DFT results

When Ti6Ga2C (P4/mmm) is calculated with r2SCAN, the optical reflectivity R at 450 nm is 51 %, the optical reflectivity R at 550 nm is 53 %, the optical reflectivity R at 633 nm is 51 % and the optical reflectivity R at 650 nm is 50 %.
When BaCu3Zn (P21/m) is calculated with r2SCAN, the optical reflectivity R at 450 nm is 57 %, the optical reflectivity R at 550 nm is 60 %, the optical reflectivity R at 633 nm is 65 % and the optical reflectivity R at 650 nm is 66 %.
When HfZr2NiIr2Ga3 (Amm2) is calculated with r2SCAN, the optical reflectivity R at 450 nm is 51 %, the optical reflectivity R at 550 nm is 47 %, the optical reflectivity R at 633 nm is 53 % and the optical reflectivity R at 650 nm is 53 %.
We ran r2SCAN on Ti5MnAl2 (I4/mmm) and found that its optical reflectivity R at 450 nm is 56 %, its optical reflectivity R at 550 nm is 55 %, its optical reflectivity R at 633 nm is 56 % and its optical reflectivity R at 650 nm is 55 %.
When Ta2Mn3Ge (P63/mmc) is calculated with r2SCAN, the optical reflectivity R at 450 nm is 54 %, the optical reflectivity R at 550 nm is 56 %, the optical reflectivity R at 633 nm is 56 % and the optical reflectivity R at 650 nm is 56 %.
When Ru2NiSi (P4/mmm) is calculated with r2SCAN, the optical reflectivity R at 450 nm is 53 %, the optical reflectivity R at 550 nm is 53 %, the optical reflectivity R at 633 nm is 58 % and the optical reflectivity R at 650 nm is 59 %.
We ran r2SCAN on La6Zn23Ge (Fm-3m) and found that its optical reflectivity R at 450 nm is 63 %, its optical reflectivity R at 550 nm is 65 %, its optical reflectivity R at 633 nm is 63 % and its optical reflectivity R at 650 nm is 63 %.
We ran r2SCAN on Ba2Pd6AuSi (C2/m) and found that its optical reflectivity R at 450 nm is 51 %, its optical reflectivity R at 550 nm is 51 %, its optical reflectivity R at 633 nm is 51 % and its optical reflectivity R at 650 nm is 52 %.
We ran r²SCAN+U+rVV10 on NaV2Br6 (C2/m) and found that its optical reflectivity R at 450 nm is 13 %, its optical reflectivity R at 550 nm is 12 %, its optical reflectivity R at 633 nm is 11 % and its optical reflectivity R at 650 nm is 12 %.
We ran r2SCAN on La2ScMg6 (P6/mmm) and found that its optical reflectivity R at 450 nm is 67 %, its optical reflectivity R at 550 nm is 69 %, its optical reflectivity R at 633 nm is 64 % and its optical reflectivity R at 650 nm is 64 %.
When MgIrAs (Pnma) is calculated with r2SCAN, the optical reflectivity R at 450 nm is 42 %, the optical reflectivity R at 550 nm is 40 %, the optical reflectivity R at 633 nm is 45 % and the optical reflectivity R at 650 nm is 47 %.
We ran r2SCAN on CaY2MgO (P4/mmm) and found that its optical reflectivity R at 450 nm is 53 %, its optical reflectivity R at 550 nm is 49 %, its optical reflectivity R at 633 nm is 48 % and its optical reflectivity R at 650 nm is 47 %.
We ran r²SCAN+rVV10 on KNiAs (C2/m) and found that its optical reflectivity R at 450 nm is 28 %, its optical reflectivity R at 550 nm is 39 %, its optical reflectivity R at 633 nm is 38 % and its optical reflectivity R at 650 nm is 38 %.
When Ba2Pt4Ga3Sb (P-4m2) is calculated with r2SCAN, the optical reflectivity R at 450 nm is 47 %, the optical reflectivity R at 550 nm is 62 %, the optical reflectivity R at 633 nm is 65 % and the optical reflectivity R at 650 nm is 65 %.
We ran r2SCAN on Sr2Pt7ZnP3 (I-4m2) and found that its optical reflectivity R at 450 nm is 48 %, its optical reflectivity R at 550 nm is 53 %, its optical reflectivity R at 633 nm is 55 % and its optical reflectivity R at 650 nm is 56 %.
When Mg4AgGa5 (P4/mmm) is calculated with r2SCAN, the optical reflectivity R at 450 nm is 78 %, the optical reflectivity R at 550 nm is 69 %, the optical reflectivity R at 633 nm is 69 % and the optical reflectivity R at 650 nm is 69 %.